First-principles data

Li<sub>2</sub>CuIn intermetallic in Fm-3m was studied in GGA-PBE (remark: without LO-TO splitting), where its maximum zone-center phonon frequency (no LO-TO splitting) equals 398 cm-1.

Within LDA, MnS2 in R-3m (remark: doubtful: it includes the strain energy of another functional's geometry) is found to have an energy relative to the pyrite phase of 125.4 meV/atom.

A sheet of ScNbSe6 (on the lattice of LuNbSe6) was studied in r²SCAN (remark: doubtful), where its vacuum work function equals 5.75 eV.

TaAs (tantalum arsenide) in I4<sub>1</sub>md was studied in PET-MAD-S 1.6+D3(BJ) (machine-learned potential), where its atomic volume equals 17.0 A^3/atom.

Within GGA-PBE, MoWO<sub>6</sub> (molybdenum tungsten oxide) in P4/mmm (+1.5% biaxial strain in the (001) plane, other dimensions held) is found to have a strain-induced change in total energy of 10.94 meV/atom and an avg. in-plane stress (+ = tension) of 8.386 GPa.

W2S3Se in P3m1 (at 4.5 GPa) was studied in LDA, where its atomic volume equals 16.5 A^3/atom.

Within MACE-MPA-0 (machine-learned potential), W<sub>2</sub>Mo<sub>2</sub>S<sub>3</sub>Te<sub>5</sub> in Pm (remark: doubtful: it includes the strain energy of another functional's geometry) is found to have a formation energy from the elements of -0.36 eV per atom.

Within revPBE+D3(BJ), GaAlB<sub>2</sub>N<sub>4</sub> in P3m1 (at 2 GPa) is found to have a density of electronic states g(E) within roughly 0.2 eV on either side of the Fermi level of 0.358 states/eV per atom.

Within LDA, Cu<sub>3</sub>In intermetallic in P-3m1 (at 2 GPa) is found to have a density of electronic states g(E) within roughly 0.2 eV on either side of the Fermi level of 0.304 states/eV per atom and an average v<sub>F</sub> of 8.474 10⁵ m/s.

Within LDA, La<sub>2</sub>GaInO<sub>6</sub> (lanthanum gallium indium oxide) in R-3 is found to have a calculated lowest direct bandgap of 3.621 eV.

Within LDA, MnCoPdNi intermetallic in Pmmm (+1% biaxial strain in the (001) plane, other dimensions held) is found to have a density of electronic states g(E) within roughly 0.2 eV on either side of the Fermi level of 1.390 states/eV per atom, a spin polarization near the Fermi level of -8.01 % and a maximum site-projected spin moment of 2.993 μB.

Within r²SCAN, Ta<sub>2</sub>W<sub>3</sub>C<sub>2</sub>N<sub>3</sub> in P3m1 is found to have a density of electronic states g(E) within roughly 0.2 eV on either side of the Fermi level of 0.164 states/eV per atom.

Mn<sub>2</sub>PtNi<sub>5</sub> intermetallic in P4/mmm was studied in GGA-PBEsol, where its density of electronic states g(E) within roughly 0.2 eV on either side of the Fermi level equals 1.008 states/eV per atom, its spin polarization near the Fermi level equals 10.29 % and its maximum site-projected spin moment equals 3.127 μB.

Within GGA-PBEsol, SnSi<sub>2</sub>CO<sub>8</sub> in P-4m2 (remark: doubtful) is found to have a harmonic average of the effective mass of holes over crystal directions of 2.110 m0.

MgV<sub>2</sub>O<sub>6</sub> (magnesium vanadium oxide) in C2/m (+1.6% uniaxial strain along [100], other dimensions held) was studied in GGA-PBEsol, where its average nearest-neighbor distance equals 1.738 Å, its shortest Mg–X distance (X in the first shell) equals 2.041 Å and its longest Mg–X distance (X = first-shell neighbor) equals 2.185 Å.

Within WC, ZnO (zinc oxide) in F-43m (-1.5% biaxial strain in the (110) plane) is found to have a strain-induced change in total energy of 3.611 meV/atom and an avg. in-plane stress (+ = tension) of -3.131 GPa.

Experimentally, ScYO3 (perovskite, Pnma) has a density of 4.931 g/cm³ (from unit-cell volume). Within r²SCAN, ScYO<sub>3</sub> (scandium yttrium oxide) in R32 is found to have a density of 4.599 g cm⁻³, an average nearest-neighbor distance of 2.156 Å, an a of 5.582 Å, a unit cell dimension c of 14.60 Å and a mean distance d<sub>avg</sub> of the 6 nearest atoms from the Y site of 2.278 Å.

Cr<sub>4</sub>Sb<sub>2</sub>O<sub>9</sub> in Pbam was studied in r²SCAN, where its maximum site-projected spin moment equals 2.970 μB.

Within r²SCAN, Hf<sub>2</sub>ZrTiO<sub>8</sub> (hafnium zirconium titanium oxide) in P-42m (-1.2% biaxial strain in the (001) plane) is found to have a strain along the (001) plane normal of 0.988 %.

Within MEAM (force field), FeCo<sub>3</sub> intermetallic in P4/mmm is found to have an atomic volume of 11.3 A^3/atom.

Zn<sub>2</sub>HgSeTe<sub>2</sub> in I-4m2 was studied in GGA-PBEsol, where its G<sub>VRH</sub> equals 20.50 GPa, its Hill Young's modulus E<sub>H</sub> equals 54.27 GPa, its elastic stiffness coefficient c<sub>11</sub> equals 84.43 GPa, its elastic stiffness coefficient c<sub>12</sub> equals 27.53 GPa and its elastic stiffness coefficient c<sub>13</sub> equals 42.65 GPa.

Within PBE+U, SbNi3O6 in R3 is found to have a formation energy from the elements of -1.42 eV per atom.

GeSnO<sub>3</sub> in Pm-3m was studied in GGA-PBE, where its density equals 5.941 g cm⁻³, its average nearest-neighbor distance equals 2.198 Å, its a equals 4.060 Å and its mean distance d<sub>avg</sub> of the 12 nearest atoms from the Ge site equals 2.871 Å.

Within rigid-ion Morse (force field), GeTiO<sub>4</sub> in P312 (remark: doubtful) is found to have an atomic volume of 22.0 A^3/atom.